First-principles data

Formula; Space group; System; Method; Theoretical direct band gap [eV]; expt.
Sb6S4Te5; Cm; -; HSE06+D3(BJ); 0.774; -
BiSbTe3; P21/m, No. 11; -; r²SCAN+D3(BJ); 0.499; -
AcHO2; P21/m, No. 11; (100) facet, 8.7 Å film; HSE06; 4.464; -
LiNbO2; R3m, No. 160; (11-20) facet, 5.8 Å film; HSE06; 0.750; -
BiCsLiTl; R3m, No. 160; (11-20) facet, 9.8 Å film; HSE06; 0.897; -
Se3TaTl; Pnma, No. 62; (001) facet, 14.7 Å film; HISS; 1.247; -
GeKTe3; P-1, No. 2; -; HSE06; 1.500; -
GeMg2O4; Pbam, No. 55; (010) facet, 9.0 Å film; HSE06; 5.070; GeMg2O4 (spinel, Fd-3m): optical gap = 5.1 eV (film, spectroscopic ellipsometry)